Simulation summary

α-quartz SiO2(10-10) with 7.6 vicinal silanols per nm², after replacing 0.8 OH per nm² by F, 1.31 nm² cell; rev-vdW-DF2//r2SCAN+rVV10; vacuum-level shift ΔE_vac from the unmodified surface, with the slab-interior potential as reference 0.09 eV
hydroxylated monoclinic HfO2(-111), with 2.3 terminal OH and 2.3 bridging OH per nm², band of the antisymmetric Hf-O stretch of O bonded to three Hf and Mo (mixed with the Mo-O stretch of O bonded to three Hf and Mo; the highest in wavenumber of 3 such; one mode per cell) at the reacting site after the step O-MoF5* + H2O → O-MoF4(OH)* + HF (earlier: MoF6 binds at O-H and loses F as HF), 1.3 nm² cell; rev-vdW-DF2 (remark: other bonds also changed, which the equation doesn't show; the product may have lower forms); mean length of the bonds involved in the stretch 2.268 Å